Calculated properties

Q: What does r²SCAN give for CaAl (Cmcm)?
A: The magnetic moment per atom is 0.00 μB/atom.

Q: What does r²SCAN give for NaSiB₃ (R3̄m)?
A: The magnetic moment per atom is 0.00 μB/atom.

Task: estimate the r2SCAN+rVV10 result for CrK₂As (Cmcm).
Answer: magnetic moment per atom 0.00 μB/atom

Task: estimate the r2SCAN+rVV10 result for BiNd₂N (P4/nmm) (remark: 4f moments left out).
Answer: magnetic moment per atom 0.00 μB/atom

Q: What does r2SCAN+rVV10 give for Ag₂LiCs₃Te₃ (Amm2)?
A: The magnetic moment per atom is 0.00 μB/atom.

Q: What does r2SCAN+rVV10 give for RbB2F7 (Cm)?
A: The magnetic moment per atom is 0.00 μB/atom.

Task: estimate the GGA-PBEsol result for Sc2RuSi (Fm-3m).
Answer: magnetic moment per atom 0.00 μB/atom

Q: What does r²SCAN give for Zr2Ni12P7 (P-6)?
A: The magnetic moment per atom is 0.00 μB/atom.

Q: What does r2SCAN+rVV10 give for AuKS₂ (Pmmm)?
A: The magnetic moment per atom is 0.00 μB/atom.

Task: estimate the r²SCAN result for Bi₂BaSb (P4/mmm).
Answer: magnetic moment per atom 0.00 μB/atom

Q: What does r²SCAN give for Ga₅Ni₇ (Immm) (remark: the magnetic order is undecided)?
A: The magnetic moment per atom is 0.05 μB/atom.

Task: estimate the r2SCAN+rVV10 result for Hf₄C₂NCl₂ (P3̄m1).
Answer: magnetic moment per atom 0.00 μB/atom

Task: estimate the r²SCAN result for AgI (P63/mmc).
Answer: magnetic moment per atom 0.00 μB/atom

Q: What does r²SCAN give for BaZn2Ge2 (I4/mmm)?
A: The magnetic moment per atom is 0.00 μB/atom.

Task: estimate the r²SCAN result for CuKS₂ (Cmcm).
Answer: magnetic moment per atom 0.00 μB/atom

Task: estimate the r²SCAN result for Ti₂Mg₂C (P3̄m1).
Answer: magnetic moment per atom 0.00 μB/atom